DFT results

At the PBEsol level, Pt3Cu4Sn (space group C2/m) shows a formation enthalpy of -0.2 eV per atom.
At the GAM level, Zr3In2Ga (space group P4/mmm) shows a cell volume per atom of 21 Å3/atom.
According to r²SCAN, Fe2CoPd (space group P-6m2) has a net magnetic moment μ of 2.0 Bohr magnetons per atom.
At the r²SCAN level, SrPb2N2 (space group P-3m1, trigonal) (on the lattice of SrCa2N2) shows a C11 of 101.8 GPa, a C12 of 64.36 GPa, a C13 of 123.4 GPa, a C33 of 102.6 GPa and a C44 of 41.32 GPa.
According to PBEsol, Pb2Hg2SeTe3 (space group P-4m2) has a calculated smallest valence-to-conduction band gap at the same k-point of 0.665 eV.
According to r²SCAN, LiAg2TaSe4 (space group I-4, tetragonal) (-1.5% uniaxial strain along [100]) has a strain energy of 0.445 meV per atom and a uniaxial stress σ (positive in tension) of -0.357 GPa.
According to LAK, Ti2VSi3 (space group Amm2, orthorhombic) has a near-Fermi-level density of states (DOS, window half-width ≈ 0.2 eV) of 0.516 states/eV per atom.
At the r²SCAN level, Cd3ZnS4 (space group R-3m) (at 4 GPa) shows a strong optical absorption onset E_onset at 10 μm⁻¹ of 3.097 eV, a reflectance at 589 nm of 26.16 %, a n(589 nm) of 3.094, an extinction coefficient κ (λ = 589 nm) of 0.014, a n(193 nm) of 1.667 and an extinction coefficient κ (λ = 193 nm) of 2.086.
According to PBEsol, Ga2Al4N3As3 (space group P3m1, trigonal) (+1.6% uniaxial strain along [1-100]) has a calculated VBM–CBM gap of 0.0 eV.
At the PBEsol level, GaAl3N2P2 (space group P3m1) (-1.5% biaxial strain in the (11-20) plane) shows a strain energy of 4.798 meV per atom and a mean biaxial stress (tension positive) of -3.312 GPa.
According to SevenNet-0 (machine-learned potential), Rh4CoAl5 (space group P4/mmm) has a frequency of the lowest Γ-point optical mode (negative values denote imaginary frequencies) of 58.62 cm^-1.
At the PET-OMAD-S (machine-learned potential) level, Ca2Ir4ZnGe3 (space group P-4m2, tetragonal) shows a frequency of the lowest Γ-point optical mode (negative values denote imaginary frequencies) of 39.98 cm^-1.